Q: What does optB88-vdW//r2SCAN+rVV10 give for the reaction SiMe3(NEt2) → SiMe3* + NEt2* (with one of the surface's OH pulled off it and onto the Si, so that the unit has no bond to the surface; SiMe3(NEt2) = (diethylamino)trimethylsilane) on amorphous HfO2 surface with an OH density of 6.7 nm⁻² (1.19 nm² cell) (remark: r2SCAN+rVV10 missed its lab check on barriers; one patch of a glass that a learned potential made)?
A: The activation barrier (from the adsorbed state) is 1.66 eV and the transition-state energy (relative to the separated reactants) is 0.47 eV.

Q: What does optB88-vdW//r2SCAN+rVV10 give for the reaction ZrCp(NMe2)3 → Zr(C5H5)(NMe2)2* + NMe2* (ZrCp(NMe2)3 = (cyclopentadienyl)tris(dimethylamido)zirconium) at a full inhibitor layer of butanethiol (bound by BuSH → C4H9S* + ½ H2; 5.6 per nm²), less one molecule per cell, on TiN(100) (clean surface) (1.78 nm² cell) (remark: not checked against measurements; from a constrained structure, not a true saddle; its electronic state is in doubt; the inhibitors move aside, over an unknown barrier; the reference layer relaxed to a lower form)?
A: The activation barrier (from the adsorbed state) is 5.59 eV.